Computed values

compound & symmetry & system & functional & calculated direct gap E_g,dir [eV] \\
\hline
Zn3CaO4 & Amm2 & +2% biaxial strain in the (010) plane & HSE06@PBE & 2.710 \\